crystal  symmetry  method  mean Sc–neighbor distance (9 nearest neighbors) [Å]  mean La–neighbor distance (9 nearest neighbors) [Å]
LaSc3As4Te4  Pm  DFT-HSE06  3.018  3.186